Relaxed structures from a DFT study of interstitial Cu at the In core of the perfect 60° dislocation in InP (F-43m)

They can include metastable forms and reference structures, such as a clean host or a free molecule. Learned potentials proposed many of the starting structures, and made any amorphous part.

The defect in the dipole's cell (CuIn288P288, net moment 1 μB), relaxed in r2SCAN:
577
Lattice="19.6787 -20.5315 -0.9592 23.5939 20.5315 0.4259 0 0 16.707" pbc="T T T"
P 25.73 -0.462 -0.319
P 23.876 -3.849 -0.053
In 19.031 -2.966 -0.066
P 16.693 -3.875 0.04
P 31.548 -3.548 0.04
In 26.272 -2.983 -0.027
P 21.692 -7.256 0.125
P 29.079 -7.182 0.132
In 24.095 -6.408 0.093
P 21.532 -17.531 0.217
In 23.987 -16.654 0.208
P 24.142 -14.086 0.227
In 26.587 -13.251 0.23
P 26.639 -10.665 0.192
In 21.769 -9.815 0.202
In 29.074 -9.796 0.214
In 16.896 -6.412 0.209
In 31.503 -6.198 0.174
P 11.416 -0.625 0.237
In 16.822 -16.672 0.272
P 16.952 -14.119 0.341
In 19.348 -13.237 0.266
P 19.371 -10.682 0.264
In 34.261 -2.88 0.336
In 14.618 -9.84 0.402
P 14.541 -7.313 0.411
P 12.24 -10.705 0.54
In 12.053 -3.078 0.453
In 9.819 -6.611 0.644
P 42.177 -0.466 0.599
In 37.496 0.449 0.606
P 35.01 -0.389 0.668
P 7.405 -7.331 0.771
P 9.794 -4.123 0.802
P 38.014 2.968 0.773
In 5.356 -2.931 0.935
In 35.859 7.312 0.896
In 33.45 4.071 0.961
P 33.443 6.575 1.007
P 6.048 -0.447 1.145
In 1.347 0.467 1.115
P 31.102 3.177 1.101
In 31.012 10.686 1.112
In 8.576 0.393 1.164
P 9.218 2.907 1.196
In 28.667 7.333 1.174
P 28.621 9.86 1.211
In 11.797 3.621 1.28
P 11.775 6.268 1.256
P 26.31 6.429 1.317
In 14.188 7.229 1.321
P 14.207 9.845 1.256
P 21.483 9.821 1.349
In 16.642 10.703 1.324
In 23.882 10.695 1.315
P 16.716 13.286 1.315
In 26.346 14.145 1.305
P 16.852 2.968 1.446
In 26.44 3.888 1.382
P 19.112 6.403 1.388
In 21.517 7.26 1.378
P 23.95 13.251 1.353
In 19.169 14.101 1.375
P 26.547 16.695 1.4
P 14.914 -0.546 1.467
P 24.099 2.969 1.483
In 19.258 3.838 1.479
P 19.44 16.659 1.462
In 21.886 17.547 1.453
In 17.252 0.417 1.633
P 22.139 -0.454 1.732
P 29.314 -0.412 1.74
In 24.5 0.436 1.73
P 20.251 -3.845 2.045
In 22.627 -2.982 2.01
P 27.662 -3.794 2.06
In 15.485 -2.996 2.108
In 30.116 -2.896 2.093
In 31.423 0.851 2.05
P 25.362 -7.238 2.19
In 20.472 -6.395 2.207
In 27.784 -6.372 2.203
In 20.366 -16.657 2.307
P 20.526 -14.098 2.348
In 22.943 -13.228 2.314
P 22.987 -10.662 2.291
P 30.275 -10.711 2.316
In 25.408 -9.812 2.272
P 18.096 -7.272 2.297
P 32.72 -7.14 2.291
P 17.946 -17.565 2.351
In 15.808 -13.228 2.441
In 18.183 -9.818 2.357
In 35.198 -6.37 2.444
P 15.802 -10.691 2.478
In 13.353 -6.473 2.512
P 13.209 -3.954 2.521
P 35.379 -3.789 2.49
In 11.045 -9.902 2.644
In 37.907 -2.99 2.569
P 11.007 -7.396 2.715
P 38.578 -0.482 2.69
In 41.032 0.436 2.677
In 34.063 0.685 2.812
In 6.281 -6.44 2.878
In 8.769 -3.168 2.919
In 36.961 3.929 2.876
P 6.37 -3.907 3.004
P 34.571 3.165 3.015
P 37.015 6.454 2.967
In 32.258 7.378 3.112
P 2.468 -0.433 3.199
In 4.932 0.465 3.231
In 29.917 4.047 3.193
P 32.216 9.888 3.183
P 9.523 -0.727 3.282
P 5.489 2.997 3.254
In 7.997 3.805 3.28
P 8.108 6.39 3.283
P 29.87 6.553 3.262
In 10.571 7.2 3.332
In 27.449 10.711 3.317
In 13.001 10.767 3.326
In 13.552 0.269 3.431
P 13.137 2.852 3.391
P 15.449 6.386 3.426
In 25.113 7.286 3.41
P 17.855 9.829 3.42
P 25.066 9.833 3.399
In 20.279 10.674 3.439
P 27.482 13.25 3.38
P 27.645 3.013 3.471
In 15.55 3.798 3.502
P 22.733 6.405 3.471
In 17.87 7.253 3.465
P 20.361 13.238 3.461
In 22.779 14.114 3.45
P 23.023 16.668 3.535
In 25.442 17.585 3.504
P 20.509 2.981 3.588
In 22.89 3.851 3.559
P 25.748 -0.464 3.844
P 18.526 -0.446 3.765
In 20.896 0.438 3.783
In 28.069 0.499 3.79
P 23.914 -3.84 4.11
In 19.022 -2.964 4.107
In 26.328 -2.985 4.113
P 16.687 -3.876 4.215
P 21.7 -7.251 4.3
P 29.082 -7.178 4.309
In 24.104 -6.4 4.265
P 31.563 -3.558 4.259
P 21.526 -17.532 4.389
In 16.821 -16.674 4.449
In 23.983 -16.654 4.382
P 24.141 -14.085 4.402
In 19.349 -13.236 4.442
In 26.586 -13.25 4.406
P 19.375 -10.68 4.44
P 26.639 -10.662 4.368
In 21.774 -9.811 4.378
In 29.074 -9.792 4.391
In 16.895 -6.412 4.384
In 31.513 -6.215 4.363
P 11.417 -0.624 4.414
P 16.953 -14.12 4.517
In 14.618 -9.841 4.577
P 14.54 -7.314 4.587
In 12.053 -3.078 4.631
In 34.196 -2.89 4.583
P 12.239 -10.707 4.715
In 9.819 -6.61 4.821
P 42.156 -0.465 4.757
In 37.495 0.441 4.786
P 7.406 -7.331 4.948
P 35.025 -0.416 4.851
P 38.016 2.963 4.948
P 9.796 -4.122 4.979
In 5.359 -2.933 5.114
In 33.453 4.07 5.119
In 35.858 7.31 5.07
P 33.442 6.574 5.183
P 6.052 -0.449 5.322
In 8.579 0.393 5.341
In 1.335 0.466 5.283
P 31.103 3.169 5.261
In 31.012 10.687 5.288
P 9.219 2.907 5.372
P 11.775 6.267 5.433
In 28.667 7.334 5.374
P 14.203 9.845 5.432
P 28.622 9.86 5.398
In 11.797 3.62 5.457
P 26.312 6.423 5.495
In 14.187 7.228 5.498
P 21.483 9.82 5.528
In 16.64 10.692 5.505
In 23.882 10.694 5.495
P 23.949 13.249 5.531
P 16.714 13.277 5.505
In 19.166 14.102 5.549
In 26.346 14.142 5.481
P 14.912 -0.546 5.645
P 16.851 2.969 5.623
In 26.451 3.88 5.556
P 19.109 6.406 5.566
In 21.516 7.26 5.557
P 19.395 16.666 5.619
P 26.551 16.692 5.58
In 21.858 17.548 5.621
P 24.107 2.968 5.659
In 19.256 3.84 5.657
In 17.25 0.417 5.811
P 22.147 -0.451 5.901
P 29.316 -0.418 5.914
In 24.513 0.435 5.896
P 20.249 -3.845 6.21
P 27.658 -3.797 6.235
In 22.624 -2.982 6.159
In 31.435 0.836 6.2
In 15.485 -2.996 6.286
In 30.11 -2.899 6.294
In 25.408 -9.813 6.449
P 25.361 -7.238 6.365
In 20.472 -6.395 6.38
In 27.783 -6.374 6.378
P 17.95 -17.564 6.528
In 20.369 -16.656 6.483
P 20.527 -14.097 6.524
In 22.944 -13.228 6.491
P 22.987 -10.662 6.467
P 30.274 -10.712 6.493
In 18.184 -9.817 6.531
P 18.096 -7.271 6.472
P 32.72 -7.144 6.482
In 15.809 -13.227 6.615
In 35.196 -6.375 6.639
P 15.802 -10.691 6.653
In 13.352 -6.474 6.689
P 13.209 -3.954 6.698
P 35.372 -3.793 6.699
In 11.044 -9.904 6.819
In 37.902 -2.993 6.757
P 11.007 -7.398 6.891
P 38.597 -0.488 6.859
In 41.047 0.436 6.852
In 34.073 0.686 6.97
In 36.964 3.931 7.046
In 6.281 -6.441 7.055
In 8.771 -3.169 7.097
P 37.016 6.455 7.142
P 6.372 -3.908 7.183
P 34.572 3.168 7.18
In 32.256 7.38 7.284
P 2.465 -0.433 7.364
In 4.929 0.465 7.402
P 5.488 2.997 7.427
In 29.943 4.003 7.382
P 29.881 6.519 7.449
P 32.214 9.889 7.36
P 9.523 -0.728 7.46
In 7.996 3.804 7.455
P 8.107 6.39 7.458
In 10.57 7.198 7.508
In 27.447 10.715 7.497
In 13 10.763 7.507
In 13.551 0.268 7.609
P 13.137 2.851 7.568
P 15.449 6.385 7.603
P 22.732 6.401 7.647
In 17.869 7.255 7.645
In 25.112 7.28 7.587
P 17.853 9.833 7.604
P 25.067 9.829 7.576
In 20.276 10.678 7.615
P 20.356 13.242 7.636
P 27.482 13.253 7.558
In 22.775 14.116 7.625
P 27.652 3.011 7.652
In 15.55 3.797 7.68
In 22.892 3.847 7.734
P 23.009 16.672 7.7
In 25.433 17.586 7.674
P 20.511 2.978 7.762
P 18.529 -0.448 7.94
P 25.75 -0.459 8.016
In 20.9 0.434 7.954
In 28.075 0.502 7.965
In 26.264 -2.99 8.248
P 23.87 -3.85 8.27
In 19.03 -2.966 8.281
In 24.094 -6.408 8.437
P 16.693 -3.875 8.391
P 26.638 -10.665 8.545
P 21.691 -7.255 8.475
P 29.077 -7.184 8.485
In 31.502 -6.205 8.547
P 31.541 -3.553 8.458
P 21.532 -17.53 8.564
In 16.831 -16.668 8.627
In 23.987 -16.654 8.558
P 24.142 -14.086 8.578
In 26.587 -13.252 8.582
In 19.351 -13.235 8.618
P 19.372 -10.68 8.616
In 21.77 -9.814 8.553
In 29.074 -9.798 8.569
In 16.895 -6.412 8.56
P 11.417 -0.626 8.594
P 16.955 -14.116 8.694
In 14.618 -9.841 8.752
P 14.541 -7.313 8.763
In 12.054 -3.079 8.809
In 34.237 -2.912 8.836
P 12.239 -10.707 8.891
P 42.178 -0.468 8.925
In 9.819 -6.612 8.998
P 35.071 -0.414 8.994
In 37.55 0.452 8.96
P 7.406 -7.332 9.125
P 38.022 2.977 9.123
P 9.796 -4.124 9.157
In 35.859 7.311 9.244
In 5.355 -2.931 9.288
In 33.45 4.079 9.272
P 33.439 6.579 9.357
P 6.045 -0.447 9.497
In 8.575 0.392 9.517
In 1.349 0.467 9.455
P 9.217 2.906 9.548
P 31.134 3.101 9.467
In 28.667 7.329 9.545
In 31.012 10.685 9.465
In 11.796 3.619 9.633
P 11.774 6.267 9.609
P 14.207 9.842 9.609
P 28.622 9.856 9.572
In 26.451 3.875 9.736
P 19.11 6.402 9.74
P 26.311 6.419 9.672
In 14.188 7.226 9.675
In 21.515 7.26 9.732
P 21.482 9.821 9.702
In 16.638 10.707 9.69
In 23.881 10.696 9.669
P 16.707 13.293 9.706
P 23.949 13.251 9.704
In 19.161 14.105 9.727
In 26.344 14.147 9.657
P 14.914 -0.547 9.822
P 16.852 2.967 9.799
P 24.106 2.964 9.835
In 19.257 3.837 9.831
P 19.402 16.667 9.799
P 26.546 16.697 9.751
In 21.862 17.548 9.798
In 17.253 0.415 9.987
P 22.144 -0.455 10.077
P 29.331 -0.398 10.09
In 24.507 0.431 10.07
In 22.626 -2.984 10.344
P 20.25 -3.846 10.39
P 27.522 -3.833 10.374
In 29.91 -2.928 10.373
In 31.533 0.742 10.388
P 25.339 -7.255 10.541
In 27.759 -6.402 10.547
In 15.488 -2.997 10.462
P 22.978 -10.669 10.643
In 25.398 -9.827 10.625
P 18.095 -7.27 10.649
P 32.743 -7.142 10.645
In 20.471 -6.396 10.557
P 17.959 -17.561 10.704
In 20.376 -16.656 10.659
P 20.528 -14.098 10.701
In 22.943 -13.233 10.667
P 30.278 -10.711 10.671
In 18.185 -9.815 10.708
In 15.814 -13.22 10.792
P 15.802 -10.686 10.83
In 35.209 -6.292 10.842
In 13.353 -6.475 10.866
P 13.212 -3.956 10.875
In 37.88 -2.999 10.93
In 11.043 -9.906 10.997
P 35.34 -3.721 11.004
P 38.647 -0.5 11.023
In 41.079 0.436 11.02
P 11.007 -7.4 11.068
In 34.316 0.753 11.125
In 6.28 -6.441 11.231
In 36.985 3.948 11.225
In 8.768 -3.169 11.273
P 37.018 6.469 11.32
P 6.369 -3.907 11.357
P 34.568 3.239 11.361
P 2.462 -0.429 11.546
In 32.251 7.374 11.463
P 32.213 9.884 11.537
P 9.521 -0.728 11.636
In 4.927 0.465 11.581
P 5.488 2.996 11.605
In 7.996 3.804 11.631
In 29.944 3.993 11.556
P 8.108 6.389 11.635
P 29.877 6.511 11.616
P 13.136 2.851 11.744
In 10.572 7.199 11.685
In 27.446 10.716 11.671
In 13.008 10.764 11.681
P 27.48 13.254 11.733
In 13.552 0.267 11.786
P 27.652 2.999 11.827
P 15.449 6.384 11.78
P 22.732 6.401 11.823
In 17.87 7.251 11.819
In 25.111 7.283 11.761
P 17.857 9.828 11.777
P 25.065 9.831 11.751
In 20.279 10.679 11.791
P 20.362 13.243 11.809
In 22.778 14.118 11.8
P 20.51 2.976 11.939
In 15.55 3.796 11.856
In 22.89 3.846 11.91
P 23.016 16.674 11.876
In 25.435 17.59 11.85
P 18.53 -0.449 12.118
In 20.901 0.433 12.133
P 25.738 -0.467 12.192
In 28.065 0.483 12.153
P 23.872 -3.853 12.463
In 19.031 -2.967 12.462
In 26.269 -2.992 12.463
In 24.092 -6.411 12.619
P 16.693 -3.876 12.569
P 31.16 -3.671 12.55
P 21.53 -17.532 12.744
In 23.985 -16.658 12.737
P 26.626 -10.677 12.722
In 21.771 -9.814 12.731
In 29.059 -9.816 12.746
P 21.689 -7.255 12.654
P 29.046 -7.205 12.662
In 16.895 -6.413 12.738
In 31.495 -6.308 12.715
In 16.855 -16.649 12.804
P 24.138 -14.091 12.756
In 26.583 -13.261 12.76
In 19.358 -13.229 12.796
P 19.373 -10.676 12.793
In 32.72 -1.613 12.758
P 11.416 -0.626 12.768
P 16.963 -14.102 12.871
In 14.616 -9.842 12.931
P 14.54 -7.314 12.941
In 12.054 -3.079 12.985
Cu 35.135 -2.666 12.986
P 12.237 -10.708 13.069
P 42.167 -0.463 13.119
In 37.687 0.493 13.137
In 9.819 -6.612 13.175
P 35.24 -0.395 13.184
P 7.406 -7.333 13.301
P 9.796 -4.124 13.333
P 38.049 3.014 13.305
In 35.855 7.309 13.426
In 5.355 -2.931 13.464
In 33.434 4.079 13.488
P 33.434 6.579 13.539
In 1.341 0.466 13.641
P 31.12 3.094 13.625
In 31.012 10.683 13.642
P 6.046 -0.446 13.675
In 8.575 0.393 13.694
P 9.218 2.907 13.725
In 28.667 7.33 13.715
P 28.621 9.857 13.744
In 11.797 3.62 13.81
P 11.775 6.268 13.786
P 26.31 6.422 13.844
P 14.208 9.846 13.787
In 23.881 10.697 13.845
In 26.343 14.148 13.833
In 26.445 3.878 13.903
P 19.111 6.402 13.917
In 14.188 7.229 13.852
In 21.515 7.26 13.908
P 21.483 9.821 13.878
In 16.644 10.7 13.859
P 16.732 13.28 13.861
P 23.948 13.253 13.882
In 19.177 14.115 13.903
P 26.546 16.698 13.928
P 14.914 -0.547 13.998
P 16.852 2.967 13.976
P 24.103 2.963 14.01
In 19.258 3.837 14.008
P 19.416 16.675 13.971
In 21.866 17.55 13.971
In 17.253 0.415 14.164
P 22.146 -0.455 14.257
P 29.254 -0.41 14.313
In 24.511 0.429 14.255
In 31.506 0.661 14.307
In 22.627 -2.984 14.533
P 20.251 -3.846 14.572
P 27.529 -3.837 14.613
In 15.488 -2.997 14.639
P 25.338 -7.257 14.721
In 20.471 -6.396 14.737
In 27.758 -6.406 14.742
In 29.917 -2.92 14.683
In 20.375 -16.657 14.841
In 22.943 -13.234 14.846
P 22.978 -10.67 14.822
P 30.28 -10.709 14.846
In 25.397 -9.828 14.805
P 18.095 -7.272 14.827
P 32.748 -7.132 14.834
P 17.958 -17.561 14.886
P 20.527 -14.099 14.88
In 18.183 -9.817 14.887
In 15.81 -13.225 14.971
P 15.801 -10.689 15.008
In 13.352 -6.475 15.043
In 35.228 -6.288 14.962
P 35.437 -3.726 14.952
P 13.211 -3.955 15.052
In 37.933 -3.007 15.133
In 11.043 -9.906 15.175
P 11.007 -7.399 15.245
P 38.633 -0.495 15.25
In 41.068 0.437 15.225
In 34.187 0.701 15.265
In 6.28 -6.441 15.407
In 8.768 -3.168 15.449
In 36.964 3.936 15.41
P 6.369 -3.907 15.534
P 34.559 3.189 15.542
P 37.014 6.46 15.498
In 32.248 7.374 15.647
P 2.463 -0.43 15.727
In 29.934 3.986 15.717
P 32.213 9.884 15.715
P 9.521 -0.727 15.812
In 4.929 0.465 15.76
P 5.489 2.997 15.784
In 7.997 3.804 15.81
P 8.109 6.39 15.814
P 29.875 6.507 15.782
In 27.446 10.717 15.844
P 13.137 2.852 15.921
In 10.573 7.201 15.862
In 25.111 7.283 15.936
P 25.066 9.832 15.926
In 13.009 10.772 15.86
P 27.48 13.256 15.908
In 13.552 0.268 15.962
P 27.635 3.022 16.006
In 15.55 3.797 16.033
P 15.45 6.385 15.957
P 22.732 6.402 15.999
In 17.872 7.252 15.996
P 17.858 9.827 15.953
In 20.279 10.679 15.968
P 20.363 13.243 15.99
In 22.779 14.119 15.98
In 25.437 17.588 16.03
P 20.51 2.977 16.116
In 22.891 3.848 16.086
P 23.017 16.675 16.054
P 18.53 -0.448 16.295
In 20.901 0.434 16.311
In 28.045 0.52 16.349
